DFT results

K2Co(H2P2O7)2·2H2O in P-1 by r²SCAN+U => average atomic basin volume of potassium from Bader analysis 20.8 Å³, average atomic basin volume of cobalt from Bader analysis 9.2 Å³, average atomic basin volume of hydrogen from Bader analysis 1.5 Å³, average atomic basin volume of phosphorus from Bader analysis 2.9 Å³, average atomic basin volume of oxygen from Bader analysis 17.2 Å³
HfZr5C5 in C2/m by r2SCAN => hafnium 5d density of states at the Fermi energy per eV per hafnium atom 0.15, zirconium 4d density of states at the Fermi energy per eV per zirconium atom 0.49, carbon 2p density of states at the Fermi energy per eV per carbon atom 0.16
Pd13Si2 in P-1 by r2SCAN => EFG V_zz (Si) -1.74 ×10²¹ V/m², EFG asymmetry parameter η at the Si site 0.55
YScB4 in Immm by r2SCAN => Y 4d orbital occupancy per atom 2.1, mean energy of the filled yttrium 4d states measured from the Fermi level -3.23 eV, Sc 3d orbital occupancy per atom 1.7, mean energy of the filled scandium 3d states measured from the Fermi level -2.22 eV, B 2p orbital occupancy per atom 2.5, mean energy of the filled boron 2p states measured from the Fermi level -3.25 eV
α-KMo2O2(PO4)(P2O7) by r²SCAN+U => magnitude of the Mo quadrupole coupling constant 4.61 MHz, highest Mo NQR frequency 1.38 MHz
RbLiMgO2 in C2/m by r2SCAN => effective mass of electrons 0.43 m_e
Ca3MgAl in Cmcm by r2SCAN => colour parameter L* 80, a* 6, CIELAB b* 9, CIE 1976 a,b chroma 11
Cs6NiSi2S8 in P-1 by r²SCAN + SOC => energy separation of the spin-split valence bands 0.00 meV, coefficient α of the SOC-induced valence-band spin splitting 0.00 eV Å, spin splitting of the conduction band 0.00 meV, spin-splitting parameter α of the conduction band 0.00 eV Å
K2ZrSi3O9 in P63/m by r2SCAN => bulk modulus B_0 69 GPa
AcBiCr2O6 in R3 by r²SCAN+U => heat of formation -2.52 eV/atom
GaSnS3 in P21 by r²SCAN+rVV10 => unscreened Drude plasma frequency ħω_p 1.93 eV, lowest principal unscreened plasma frequency 0.67 eV, first (lowest) plasmon energy 0.89 eV, onset of interband transitions 2.07 eV, width of the transparency window above the plasmon 1.18 eV, α_s (opaque sample) 72 %
BaAuSbTe3 in P21/m by r²SCAN+rVV10 shifted to the HSE06 gap => theoretical E_onset − E_g 0.56 eV, direct absorption edge (α = 10 μm⁻¹) 1.80 eV, direct absorption coefficient at 589 nm 22 per μm, ideal PCE at 0.5 μm absorber thickness (direct transitions only) 17.5 %
Sc2MgAu6 in C2/m by r2SCAN => interband imaginary permittivity ε″ at 0.5 eV 71, interband imaginary permittivity ε″ at 0.75 eV 37, interband imaginary permittivity ε″ at 1 eV 23, interband imaginary permittivity ε″ at 1.25 eV 18, interband imaginary permittivity ε″ at 1.5 eV 14, interband imaginary permittivity ε″ at 2 eV 15
Rb3Mo2Br9 in P63/mmc by r²SCAN+U+rVV10 => m_n* parallel to the (001) plane 1.5 m_e, electron effective mass m_e* along the c direction 26 m_e
PdPtGa in Pnma by r2SCAN => width of the energy range where the principal components of Re ε differ in sign 0.00 eV, average imaginary part of the interband relative permittivity (800–2500 nm) 36
NaLiPdF5 in C2/c by r2SCAN => cell volume per atom 13.3 A^3/atom
CaBi3O6 in R-3 by r2SCAN => colour parameter L* 47, a* -1, CIELAB b* 2, CIE 1976 a,b chroma 2
Co5Ge2 in P63cm by r2SCAN => average atomic basin volume of cobalt from Bader analysis 11.0 Å³, average atomic basin volume of germanium from Bader analysis 13.3 Å³
Nd2(XeF2)5(AsF6)6 in C2/m by HSE06 (remark: 4f levels left out) => theoretical band gap 4.83 eV
Ba3Zn2In3 in C2/m by r2SCAN => electronic DOS at the Fermi energy 0.51 per eV per atom
CrHfN in P4/nmm by r2SCAN => cell volume per atom 12.2 A^3/atom
Ca2MoF8 in C2/m by r²SCAN+U => hole effective density of states (Nv) at 300 K 2.8e+20 per cm³, splitting between the top valence band and the next same-spin band 0.19 eV, energy separation between the spin-up and spin-down valence-band maxima 1.54 eV
Er2Ni2In in P4/mbm by r2SCAN (remark: metallic, and in good metals electrons carry most of the heat) => B/G 2.23, longitudinal elastic wave velocity (v_l) 3.89 km/s, shear wave velocity 2.06 km/s, mean acoustic wave velocity 2.30 km/s, θ_Debye 257 K, minimum lattice thermal conductivity κ_min 0.62 W m-1 K-1
Ba2Mg5Zn3 in Ibam by r2SCAN => theoretical band gap 0.00 eV